First-principles data

BaSO4 in Pnma, (100) surface, 13.3 Å film by r²SCAN (remark: doubtful) => calculated band-gap energy 5.0 eV
MgRb<sub>2</sub>CsBr<sub>5</sub> in Immm, No. 71, neutral Rb on the Cs site (Rb<sub>Cs</sub>), supercell size: 36 atoms, reference: pure elements by SCAN+rVV10 (remark: doubtful: it includes the strain energy of another functional's geometry) => defect formation enthalpy ΔH<sub>f</sub> 0.3 eV
NbTiC<sub>2</sub> in P4/mmm, No. 123 by r²SCAN => V/N 11 Å^3/atom
MgZnSn2As4 in I-4, Pb substituting for Sn (site 1 of 2), 1 in 10 by SevenNet-0 (machine-learned potential) => substitutional energy 0.7 eV
BiMnNa in P4/nmm, No. 129, As incorporated on the Bi sublattice (As<sub>Bi</sub>), substitution level 1/8 by r²SCAN => total magnetization of the cell 0.000 Bohr magnetons, largest local spin magnetic moment μ<sub>spin</sub> 4.359 Bohr magnetons
RbK4CuSb2 in R-3m by r²SCAN => calculated band-gap energy 1.3 eV
InAg<sub>5</sub> in R32, No. 155, Cd incorporated on the In sublattice (Cd<sub>In</sub>), substitution level 1/4 by HSE => substitutional energy 0.1 eV
ULi<sub>6</sub>O<sub>6</sub>(10-11) in R-3m, No. 166, t<sub>film</sub> = 15.5 Å by TASK => EA 2.0 eV
HgSe in P42/mnm, Cu substituting for Hg, 1 in 16 by DFT-LDA (remark: doubtful: it includes the strain energy of another functional's geometry) => substitutional energy 0.5 eV
Mg<sub>2</sub>BaO<sub>3</sub> in Immm, No. 71 by HSE => a-axis lattice constant 3.577 Å, lattice parameter b 4.173 Å, cell parameter along the c axis 10.59 Å, density 4.917 g/cm³, mean nearest-neighbour (NN) spacing 2.151 Å, minimum distance between any two atoms 2.022 Å
Lu<sub>4</sub>YLaN<sub>6</sub> in C2, No. 5 by r²SCAN (remark: doubtful) => CBM effective mass 0.19 m₀
fcc Ni, substitutional W (W<sub>Ni</sub>), substitution level 1/27 by HSE (remark: doubtful) => substitutional energy -0.2 eV